formula & space group & method & remark & result \\
\hline
FeCoB$_{2}$ & #38 & SevenNet-0 (machine-learned potential) & without LO-TO splitting & ω$_{max}$(Γ) 687 cm⁻¹ \\
Ti2MnRh2CuGa2 & P-4m2 & HSE06 & without LO-TO splitting & ω$_{max}$(Γ) 315 cm⁻¹ \\
LaBi$_{2}$ & #64 & SevenNet-l3i5 (machine-learned potential) & without LO-TO splitting & ω$_{max}$(Γ) 109 cm⁻¹ \\
Cr$_{2}$BiTe$_{6}$ & #162 & PBEsol+SOC & - & total magnetic moment per atom 0.51 μB/atom \\